First-principles data

1. Al [Fm-3m], Si-O pair (Si on Al's site and interstitial O), 108-site supercell, 3.29 Å apart, sharing 2 host neighbours, O beside 4 Al: r2SCAN (remark: not checked against measurements; may not be converged with the k-mesh) binding energy (positive if they attract) 0.041 eV
2. the reaction MoO2Cl2* + SiCl3* → MoO2Cl* + SiCl4* on Si-terminated tetragonal MoSi2(112): harmonic transition-state theory on RPBE//rev-vdW-DF2 (remark: the surface itself rearranges; further bonds break past the saddle) log10 of the backward rate constant in s⁻¹ (300 °C, per site at unit coverages) -6.4